First-principles data

[r2SCAN+rVV10] Hg2MnBr6 [P-31m]: net moment = 0.0 μB per atom
[DFT (r2SCAN)] Hg2Na [P6/mmm]: net moment = 0.0 μB per atom
[r2SCANh] Ra2AcTaO6 [C2/m]: net moment = 0.0 μB per atom
[DFT (r2SCAN)] NbCuAlH [P4/nmm]: net moment = 0.0 μB per atom
[DFT (PBE)] Ga2Ge4Mn6Ti [P6/mmm]: net moment = 0.8 μB per atom
[DFT (r2SCAN)] GaNiSi [I4/mmm]: net moment = 0.0 μB per atom
[r2SCAN+U] RbPdCrF6 [Imma]: net moment = 0.1 μB per atom
[hybrid DFT (HSE06)] Se2TeY2 [Immm]: net moment = 0.0 μB per atom
[DFT (PBE)] barium monoferrite (BaFe2S4) [I4/m]: net moment = 0.0 μB per atom
[r2SCAN+U] CoO6Pa2 [I4/mmm]: net moment = 0.0 μB per atom
[DFT (r2SCAN)] PdSb2U [P4/nmm]: net moment = 0.0 μB per atom
[r2SCAN+U] Fe2VF6 [C2/m]: net moment = 0.6 μB per atom
[DFT (r2SCAN)] HfSnSeS2 [Pnma]: net moment = 0.0 μB per atom
[DFT (r2SCAN)] Be3N4W [Pmn21]: net moment = 0.0 μB per atom
[DFT (r2SCAN)] Na4Ca3Pb2O9 [C2/m]: net moment = 0.0 μB per atom
[r2SCAN+rVV10] InSe3Y [R3m]: net moment = 0.0 μB per atom
[DFT (PBE)] AsB2V2 [R-3m]: net moment = 0.0 μB per atom
[r2SCAN+rVV10] KAuO [I4/mmm]: net moment = 0.0 μB per atom
[optB86b-vdW] BiPo2SeY [R3m]: net moment = 0.0 μB per atom
[r2SCAN+U+rVV10] Ca4CoO5 [R3m] (remark: the magnetic order is undecided): net moment = 0.0 μB per atom
[r2SCAN+rVV10] LiGeI3 [P3m1]: net moment = 0.0 μB per atom
[r2SCAN+rVV10] CaF3Li [Pnma]: net moment = 0.0 μB per atom
[DFT (PBE)] Ca2H6Os [Fm-3m]: net moment = 0.0 μB per atom
[DFT (r2SCAN)] AgK3NiO3 [I4mm]: net moment = 0.0 μB per atom